DFT results

Task: estimate the DFT (r2SCAN) result for Ni₁₁Zr₉ [#87].
Answer: reflectivity (450 nm) 52 %, reflectivity (550 nm) 50 %, reflectivity (633 nm) 50 % and reflectivity (650 nm) 51 %

Task: estimate the DFT (r2SCAN) result for Ag₂CuSr₂ [#12].
Answer: reflectivity (450 nm) 58 %, reflectivity (550 nm) 60 %, reflectivity (633 nm) 60 % and reflectivity (650 nm) 62 %